When the reaction Ru(tmm)(CO)3 → C7H5O3Ru* + H* (by C-H scission; Ru(tmm)(CO)3 = tricarbonyl(trimethylenemethane)ruthenium) at a full inhibitor layer of pyridine (bound by pyridine → C5H4N* + ½ H2; 4.7 per nm²), less one molecule per cell, on clean (110) surface of tungsten (at a gas pressure of 10 Pa, in a 1.48 nm² simulation cell) is calculated with transition-state theory on optB88-vdW//r²SCAN+rVV10 (remark: not checked against measurements; assumes that the H is carried off; from a constrained structure, not a true saddle; the inhibitors move aside, over an unknown barrier; the top may be a constrained point on the way into the layer; with estimated vibrations), the log10 of the net rate per site in s⁻¹, ignoring competing reactions (150 °C) is -4.8, the log10 of the net rate per site in s⁻¹, ignoring competing reactions (250 °C) is -4.5 and the log10 of the net rate per site in s⁻¹, ignoring competing reactions (350 °C) is -4.3.
We ran detailed balance with unit sticking on rev-vdW-DF2 on the CH3CH(CH3)OH/Ru(0001) adsorption system (remark: this method missed its lab check on binding energies) and found that its log10 of the desorption rate constant in s⁻¹ (200 °C) is 7.3, its log10 of the desorption rate constant in s⁻¹ (300 °C) is 8.9 and its log10 of the desorption rate constant in s⁻¹ (400 °C) is 9.9.